At the ωB97X-D3(BJ) level, gaseous Si(OCH3)3(OH) shows an electric dipole moment of 0.35 D.
At the HSE06 hybrid DFT level, the silicon-silicon pair (Si(Hf)–Si(Hf)) in HfO2 (Pca21) (charge +1, spin 1/2, about C1 symmetry, nucleus: O with 1 Si at 1.76 Å and 2 Hf at 2.17 to 2.29 Å, 2.23 Å from the atom with the most spin) (remark: a lower, rearranged state exists; the electron may be partly the host's own) shows a ¹⁷O HFC principal value Aii (lowest in magnitude) of -4.80 MHz, an intermediate-magnitude principal value of the ¹⁷O hyperfine tensor of -5.20 MHz, a ¹⁷O A-tensor eigenvalue of largest magnitude of -118 MHz and a core-polarization contribution to the ¹⁷O isotropic hyperfine coupling constant of 31.8 MHz.
At the rev-vdW-DF2 level, RuOF4(ads) → RuF4(ads) + O(ads) on Ru(0001) at an O precoverage of 9.8 nm⁻² (1.02 nm² cell) shows a length of the breaking Ru-O bond in the transition state of 2.48 angstrom, a magnitude of the imaginary frequency at the transition state in the rigid-slab approximation of 196 cm-1, a net adsorbate charge at the transition state from Bader analysis of -1.53 e and a ΔE_ZPE‡ for the forward reaction of -0.02 eV.
At the HSE06 on r2SCAN geometries level, an In atom (neighbours O at 2.12, 2.12, 2.50, 2.58 and 2.65 Å; H at 2.02 Å; nearest metal Ga at 3.03 Å; 1.86 Å from the defect) with the most spin in its sphere at an O vacancy holding one H (charge 0; as H on metal; the missing O was bonded to 1 In, 1 Ga and 1 Zn; nearest metals In at 1.9 Å, Ga at 1.9 Å, Zn at 2.3 Å, Ga at 3.5 Å and Ga at 3.7 Å) in amorphous In-Ga-Zn-O (In:Ga:Zn = 1:4:1) (remark: a learned potential made the glass; it may ionize in a larger cell; this form is never the stable one in HSE06) shows a Ns↑ − Ns↓ in the atom's PAW sphere of 0.217 electrons, an α minus β p-electron population in the atom's PAW sphere of 0.035 electrons and a d-orbital spin population in the atom's PAW sphere of -0.001 electrons.
According to HISS, a P vacancy near the interface of pseudomorphic In0.5Ga0.5As on InP(001) (8.2 Å into the InP from interface 1, at a site bonded to 4 In) (remark: one site in one model; a metastable level in HSE06; the same calculation in HSE06 missed its lab check) has an Et − Ev (0/-1), In0.5Ga0.5As of 0.73 eV.
According to HSE06-D3(BJ) on r2SCAN+rVV10 geometries, a bilayer of GaSe-type GaInS2 (S-In-Ga-S from the bottom) on GaSe in AbbA CbbC stacking (sites lettered from the bottom, anions in capitals, strained to a common lattice) (remark: not checked against measurements; sensitive to the layer spacing, which this method didn't relax) has an energy vs. the AbbA BaaB stacking of -0.98 meV per unit cell.
According to r2SCAN ΔSCF on r2SCAN+rVV10 geometries, a C atom (in a molecule with no bond to the surface; bonded to 3 H and N; one of 6 alike) of intact adsorbed HfCp(NMe2)3 on (OH + H)/Si(100)-(2×1) (one pair per dimer, all OH on one side of the row) (coverage 0.85 per nm²) (remark: its lab check passed, but had no case like this; the surface is metastable, as it has a lower form) has an EB(C 1s) (adsorbate-free surface E_vac = 0, calibrated to one experimental line) of 290.40 eV.
At the r2SCAN on HSE06 geometries level, a Tc-on-Ga substitution in monoclinic gallium oxide (charge +2, spin 1, on the Ga site with 6 O at a mean 2.00 Å, about C1 symmetry, nucleus: Ga with 4 O at 1.82 to 1.87 Å, 3.39 Å from the atom with the most spin) (remark: the isotropic part lacks core polarization; in a test radical the isotropic part was over 25% off the all-electron value) shows an isotropic hf interaction constant a of ⁶⁹Ga of 25.8 MHz and an axial hyperfine coupling constant b of ⁶⁹Ga (with A∥ = a + 2b) of 2.08 MHz.
According to r2SCAN meta-GGA, an O atom (bonded to 1 Ga and 3 Zn; 3.39 Å from the defect) at an O vacancy (charge +2; the missing O was bonded to 2 Ga and 2 Zn; nearest metals Ga at 2.1 Å, Zn at 2.2 Å, Zn at 2.5 Å, Ga at 2.6 Å and Ga at 3.4 Å) in amorphous In-Ga-Zn oxide (In:Ga:Zn = 1:2:1) (remark: such values missed their lab check; a learned potential made the glass) has a ¹⁷O quadrupole coupling constant (C_Q) of -3.04 MHz and an asymmetry ηQ of the quadrupole coupling tensor of 0.41.
At the TASK level, interstitial H near the interface of SiO2 on Si(001) (model 2) (3.9 Å into the amorphous SiO2 from interface 1, bonded to 1 H at charge +1, bonded to 1 H at charge -1) (remark: one site in one model; its rebonding leaves an atom further out short of a bond; the defect moves or rebonds away from this site; the same calculation in HSE06 missed its lab check) shows a defect level (0/-1) above EV of silicon of 0.73 eV.
At the r2SCAN ΔSCF on r2SCAN+rVV10 geometries level, an O atom (in C2H6GaO; bonded to H and Ga, and to Ga of the surface; donating an H bond to O) of the adsorbed product of the step O-GaEt2* + H2O → O-GaEt(OH)* + C2H6 (earlier: GaEt3 binds at O-H and loses Et as C2H6) on non-crystalline InGaZnO4 carrying 6.9 OH per nm² of surface (coverage 0.86 per nm²) (remark: its lab check passed, but had no case like this; one small patch, and a learned potential made the glass; the surface is metastable, as it has a lower form; the product may have lower forms) shows an EB(O 1s) (adsorbate-free surface E_vac = 0, calibrated to one experimental line) of 536.31 eV, an O 1s binding energy shift relative to the substrate peak of 1.77 eV, an initial-state term of ΔEB(O 1s) relative to the substrate line of 0.60 eV and a final-state (screening) contribution to the O 1s binding energy shift from the substrate line of 1.17 eV.
According to r2SCAN meta-GGA, F on O's site next to interstitial H in cubic Y2O3 (Ia-3) (charge 0, C1 symmetry, local vibrational mode: the 2nd highest of 3) has a harmonic vibrational frequency of 1116 cm-1, a harmonic wavenumber for a supercell of 80 lattice sites with single-k-point sampling of 1134 cm-1 and a harmonic vibrational frequency of the deuterated defect (H → D) of 802 cm-1.